When Hf0.5Zr0.5O2:Mg,Ta (6.25 and 12.5 cat%, respectively) in the monoclinic P21/c phase (stress-free, one quasi-random Hf13Zr13Ta4Mg2O64 cell) is calculated with r2SCAN+rVV10, the ⟨Z*⟩ of Ta is 6.12 e, the ⟨Z*⟩ of Hf is 5.18 e, the ⟨Z*⟩ of Zr is 5.28 e, the ⟨Z*⟩ of Mg is 2.40 e and the ⟨Z*⟩ of O is -2.58 e.